tetragonal (P42/nmc) HfO2 with C on 3.12% of the anion sites and compensating vacancies on 3.12% of the O sites (stress-free, Hf32C2O60 cell) was studied in DFT-HSE06 (remark: not checked against measurements; the tetragonal cell is distorted, and is tetragonal only on average), where its computed band gap (counting any defect levels) equals 3.66 eV. a bilayer of H-WSTe (S-W-Te from the bottom) on H-WSTe (Te-W-S from the bottom) in AbA CbC stacking (sites lettered from the bottom, anions in capitals) was studied in HSE06 on r²SCAN+rVV10 geometries (remark: not checked against measurements), where its computed band gap equals 0.94 eV. Within HSE06 on r²SCAN+rVV10 geometries, antipolar ZrO2, orthorhombic, SG 61 (Pbca) (clamped to the polar phase's (011) plane at +3% biaxial strain, in its own lowest orientation) (remark: not checked against measurements) is found to have a computed band gap of 5.27 eV. Within HSE06 on r²SCAN+rVV10 geometries, wurtzite-phase Zn0.67Mg0.33O in which sulfur occupies 4.17% of the anion positions (stress-free, one quasi-random Zn32Mg16O46S2 cell, uniform polarization reversal through the layered hexagonal structure) is found to have a computed band gap (at the transition state) of 2.93 eV.